According to LDA, NbAs₂ in C2/m, No. 12 has a shortest Nb nearest-neighbour distance of 2.634 Å and a longest Nb bond length in the first coordination shell of 3.347 Å.

At the PBE level, TaNbP2 in Cm shows a shortest Nb nearest-neighbour distance of 2.535 Å and a longest Nb bond length in the first coordination shell of 2.546 Å.

According to PBEsol, TaNb₂P₃ in Cm, No. 8 has a shortest Nb nearest-neighbour distance of 2.514 Å and a longest Nb bond length in the first coordination shell of 2.524 Å.

At the PBE level, Li2TaNbO6 in C2 shows a shortest Nb nearest-neighbour distance of 1.958 Å and a longest Nb bond length in the first coordination shell of 2.069 Å.

According to PBE, NbW₆ in C2/m, No. 12 has a shortest Nb nearest-neighbour distance of 2.767 Å and a longest Nb bond length in the first coordination shell of 2.803 Å.

According to r2SCAN, Ta₃NbN₄ in C2, No. 5 has a shortest Nb nearest-neighbour distance of 2.223 Å and a longest Nb bond length in the first coordination shell of 2.271 Å.